Computed values

1. hydroxylated m-HfO₂(-111) slab with 2.3 singly coordinated and 2.3 bridge-bonded OH groups per nm² of surface, surface Hf atom (bonded to 6 O, and to O of the adsorbate; 1.9 Å below the adsorbate-free surface's top heavy atom) beside intact adsorbed N2O, adsorption density 0.76 nm⁻²: r²SCAN ΔSCF on r²SCAN+rVV10 geometries (remark: its lab check passed, but had no case like this; less sure for a transition metal in a compound) Hf 4f7/2 chemical shift referenced to the substrate's own Hf 4f7/2 line 0.21 eV, Hf 4f7/2 core-level shift excluding final-state screening, relative to the same line of the substrate 0.14 eV, ΔBE_final(Hf 4f7/2) vs. substrate peak 0.07 eV